Simulation summary

thermal ALD of Mo on Mo(110) using MoI4 and SiH4, doses: 10 Pa for 2 s then 100 Pa for 10 s, with 5 s purges; a mean-field microkinetic model on RPBE//rev-vdW-DF2 (worse than guessing on published processes) (remark: this model missed its lab check; self-limited growth, with solid Mo5Si3 favoured); net Mo growth per cycle at 100 °C: 9.8 atoms/nm²
thermal ALD of Mo3Si on Si-terminated Mo3Si(110) using Mo(C6H6)2 and then SiH2Cl2, doses: 10 Pa for 2 s then 100 Pa for 10 s, with 5 s purges; a mean-field microkinetic model on optB88-vdW//rev-vdW-DF2 (worse than guessing on published processes) (remark: this model missed its lab check; the model has no sink for the precursor's carbon, so any that stays limits growth; self-limited growth, off the film's composition, with solid SiC favoured); net Mo growth per cycle at 300 °C: 0.56 atoms/nm²; net Si growth per cycle at 300 °C: 1.1 atoms/nm²; net Mo growth per cycle at 400 °C: 0.65 atoms/nm²; net Si growth per cycle at 400 °C: 1.3 atoms/nm²